Computed values

Calculations on a N monovacancy paired with interstitial H in w-AlN (charge -1, spin 1/2, about C1 symmetry, nucleus: Al with 3 N at 1.90 to 1.94 Å, 3.07 Å from the atom with the most spin) with r²SCAN on HSE06 geometries yield a ²⁷Al quadrupolar coupling constant of 3.71 MHz and an integrated spin magnetization in the atom's Voronoi volume of 0.160 electrons.